{"formula": "Tl3BiTe2", "sg": "I4/mmm, tetragonal", "xc": "r2SCAN+rVV10", "bulk modulus [GPa]": 42}
{"formula": "Sc3Ir4Zn", "sg": "P4/mmm", "case": "(001) surface", "xc": "DFT-r2SCAN", "surface energy [J/m²]": 2.2}
{"formula": "Na3Mn5Ge6O20", "sg": "P-1", "xc": "r2SCAN+U", "bulk modulus [GPa]": 95}
{"formula": "PdSb2O6", "sg": "P-31m, trigonal", "xc": "DFT-r2SCAN", "formation energy [eV per atom]": -1.2}
{"formula": "CaLa8Ir4", "sg": "C2/m, monoclinic", "xc": "DFT-r2SCAN", "magnetic moment [μB per atom]": 0.0}
{"formula": "K2Ca4USi4O16", "sg": "P-1", "xc": "DFT-r2SCAN", "formation energy [eV per atom]": -3.2}
{"formula": "AgC3O5N5", "sg": "P21/c", "case": "(100) surface", "xc": "DFT-r2SCAN", "surface energy [J/m²]": 0.2}
{"formula": "Ba4GeAs4", "sg": "P-43n", "xc": "r2SCAN+rVV10", "formation energy [eV per atom]": -1.2}